crystal, symmetry, method, remark, formation energy [eV/atom]
Pt2CoNiCu2Al4, Cm, HSE, -, -0.45
monoclinic AcLaRb2Se4, "P2/m, #10", r2SCAN+SOC, -, -2.10
rhombohedral InO12Sc6Y, "R-3, #148", TPSS, doubtful: it includes the strain energy of another functional's geometry, -3.31
cubic CSc3Si, "Pm-3m, #221", r²SCAN, -, -0.82
Sn2ZnO3, P21/m, optB86b-vdW, doubtful: it includes the strain energy of another functional's geometry, -1.32
Ti2Ru3AgAl2, I-4m2, r²SCAN, -, -0.64
AuTlI3Br, Cc, r2SCAN+rVV10, -, -0.58
L11 PdAg, R-3m, revTPSS, doubtful: it includes the strain energy of another functional's geometry, -0.06
monoclinic InN6Sc5, "P2/m, #10", r2SCAN+D3(BJ), doubtful: it includes the strain energy of another functional's geometry, -1.88
tetragonal Li4S4Ti, "I-42m, #121", optB88-vdW, -, -1.53
CsNa2SbSe2S2, Fmm2, GGA-PBEsol, -, -0.80
Ba3Tl2O6, I4/mmm, DFT-LDA, doubtful: it includes the strain energy of another functional's geometry, -2.10